When an In atom (bonded to 5 O at 2.08 to 2.21 Å) in amorphous InGaZnO4 of low density (5.24 g/cm³) (defect-free, quenched sample 4) is calculated with HSE06 on r2SCAN geometries (remark: such values missed their lab check, which had only other elements; a learned potential made the glass), the QCC C_Q for In-115 is 306 MHz.

When a 5-layer stack of MoS2 in AbA BcB AbA BaB CbC stacking (site order: bottom to top, uppercase = anion) is calculated with rev-vdW-DF2 with spin-orbit coupling (remark: not checked against measurements), the site-averaged electrostatic potential difference φ_2 − φ_1 (layers indexed bottom to top) is -51.1 mV, the site-averaged electrostatic potential difference φ_3 − φ_2 (layers indexed bottom to top) is 59.9 mV, the site-averaged electrostatic potential difference φ_4 − φ_3 (layers indexed bottom to top) is 1.2 mV and the site-averaged electrostatic potential difference φ_5 − φ_4 (layers indexed bottom to top) is 52.9 mV.

We ran r2SCAN on polar orthorhombic (Pca21) Hf0.5Zr0.5O2 (coherently strained (101) film, +2% biaxial, disorder represented by one Hf16Zr16O64 quasirandom cell, single ferroelectric domain, 1-axis long, 3-axis parallel to the fluorite-referenced polarization) (remark: not checked against measurements) and found that its elastic stiffness C44 is 82 GPa, its elastic stiffness C55 is 64 GPa and its elastic stiffness C66 is 109 GPa.

We ran DD-PBE0 on F_O in amorphous In-Ga-Zn-O (In:Ga:Zn = 1:3:2) (site: O, original bonds: O–Ga 1.85 Å, O–Ga 1.87 Å, O–Ga 1.89 Å) (remark: a learned potential made the glass; not checked against measurements; one site in one model; the ion has left its site, so it's more like an interstitial near a neutral vacancy) and found that its (+1/-1) transition level below the conduction band is 0.48 eV.

When an isolated system of one neutral vanadium atom and one neutral strontium atom (energies in the center-of-mass system, collision at zero impact parameter, lowest state found) is calculated with scalar-relativistic MP2 (remark: not checked against measurements; far from CCSD(T), as second order isn't enough), the distance of closest approach r0 at E = 10 eV is 1.584 Å.

We ran transition-state theory on HSE06-D3(BJ)//r2SCAN+rVV10 on MoCl5 adsorbed on a full inhibitor layer of (3-aminopropyl)triethoxysilane (bound by APTES + H* → SiC7H18NO2* + C2H6O; 1.4 per nm²) on non-crystalline SiO2 with 4.1 surface OH groups per square nanometer (1.45 nm² periodic slab, gas held at 10 Pa) (remark: not checked against measurements; one patch of a glass that a learned potential made; the slab has a lower form; with estimated vibrations) and found that its log10 of the equilibrium site occupancy (fraction of sites) by the intact molecule at 400 °C, neglecting reactions is -7.5.

We ran HSE06 + transition-state theory with a kT/h prefactor on a regular Si-O bond near the interface of HfO2/SiO2 on Si(001) (1.7 Å into the amorphous SiO2 from interface 1, the upper (001) face of Si against SiO2, total charge 0, reaction: among the atoms of Si-O + H2O, a step that breaks Hf-O and O-H and forms O-H and Si-O) (remark: one path at one site in one model; a more direct path may be much lower; an end point may not be fully relaxed; not checked against measurements) and found that its log10 of the forward rate constant (s⁻¹) from the ZPE-corrected barrier at 125 °C is -24.2, its log10 of the forward rate constant (s⁻¹) from the ZPE-corrected barrier at 400 °C is -8.8, its log10 of the backward rate constant in s⁻¹, including ZPE correction, at 125 °C is 6.1 and its log10 of the backward rate constant in s⁻¹, including ZPE correction, at 400 °C is 9.1.

We ran r2SCAN on one H sitting in an O vacancy of amorphous Ga-Zn oxide having Ga:Zn = 2:1 (Ga-bound H in charge state 0, bond length 1.60 Å, min. H···O separation 2.69 Å) (remark: a learned potential made the glass) and found that its q_Bader(H) is -0.42 e.